We ran LDA on r2SCAN+rVV10 geometries on a free-standing (111) film of 6 cation layers cut from polar orthorhombic (Pca21) Hf0.5Zr0.5O2 (polar axis c, Hf and Zr in alternate planes, with 1 × (OH⁻ added on the positive face and H⁺ added on the negative face), doped with 1 Ge for Hf per 45 Å² cell, dopants in the outermost cation layer at the polarization's positive face) (remark: the same calculation in r2SCAN+rVV10 missed its lab check) and found that its E(Ge at site) − E(Ge at mid-film), negative if favorable is -0.750 eV per Ge.